Relaxed structures from a DFT study of these cases:
- solid Pd(C7H5O2)2 (C7H5O2 has SMILES O=c1cccccc1[O-]); molecular crystal
- gaseous Pd(C7H5O2)2 (C7H5O2 has SMILES O=c1cccccc1[O-])

They can include metastable forms, forms that only their symmetry keeps from distorting, and reference structures, such as a clean host or a free molecule. Many lattices were held, and may come from another functional.

The crystal (Pd(C7H5O2)2), relaxed in rev-vdW-DF2 with the lattice free:
{"group": "P2_1/c", "cell": {"a": 7.327, "b": 10.851, "c": 14.953, "beta": 90.53}, "sites": [["C", "4e", 0.0039, 0.5949, 0.9028], ["C", "4e", 0.009, 0.6912, 0.9659], ["C", "4e", 0.1452, 0.5252, 0.867], ["C", "4e", 0.1714, 0.7437, 0.0076], ["C", "4e", 0.2547, 0.5763, 0.3239], ["C", "4e", 0.2569, 0.6742, 0.2621], ["C", "4e", 0.3283, 0.1577, 0.186], ["C", "4e", 0.3326, 0.5321, 0.8837], ["C", "4e", 0.3536, 0.7082, 0.9935], ["C", "4e", 0.4018, 0.746, 0.2325], ["C", "4e", 0.4044, 0.0627, 0.1365], ["C", "4e", 0.413, 0.5241, 0.3696], ["C", "4e", 0.4131, 0.2402, 0.2447], ["C", "4e", 0.4236, 0.6151, 0.9399], ["H", "4e", 0.1021, 0.0443, 0.3181], ["H", "4e", 0.1221, 0.6976, 0.2344], ["H", "4e", 0.1345, 0.0723, 0.6204], ["H", "4e", 0.1805, 0.1672, 0.1776], ["H", "4e", 0.3107, 0.0083, 0.0949], ["H", "4e", 0.3237, 0.1936, 0.7779], ["H", "4e", 0.3628, 0.683, 0.684], ["H", "4e", 0.4177, 0.034, 0.348], ["H", "4e", 0.4275, 0.1079, 0.5577], ["H", "4e", 0.453, 0.7355, 0.5304], ["O", "4e", 0.0961, 0.5252, 0.3422], ["O", "4e", 0.1429, 0.6649, 0.5639], ["O", "4e", 0.1473, 0.2406, 0.5103], ["O", "4e", 0.3797, 0.0708, 0.9219], ["Pd", "4e", 0.1184, 0.1171, 0.9272]]}

A free molecule (14 C, 10 H, 4 O and 1 Pd atoms), relaxed in rev-vdW-DF2:
29
pbc="F F F"
H -3.317 -3.656 -4.793
H 3.317 3.656 4.793
H -1.249 -4.52 -4.073
H -4.383 -1.688 -4.066
H 4.383 1.688 4.066
H 1.249 4.52 4.073
H 0.24 -3.653 -2.48
H -3.666 -0.123 -2.471
H 3.666 0.123 2.471
H -0.24 3.653 2.48
O 0.239 -1.671 -1.05
O -1.689 0.072 -1.046
O 1.689 -0.072 1.046
O -0.239 1.671 1.05
C -2.79 -3.075 -4.032
C 2.79 3.075 4.032
C -1.563 -3.584 -3.602
C -3.419 -1.907 -3.597
C 3.419 1.907 3.597
C 1.563 3.584 3.602
C -0.674 -3.079 -2.66
C -3.003 -0.973 -2.654
C 3.003 0.973 2.654
C 0.674 3.079 2.66
C -0.751 -1.915 -1.87
C -1.835 -0.935 -1.867
C 1.835 0.935 1.867
C 0.751 1.915 1.87
Pd 0 0 0
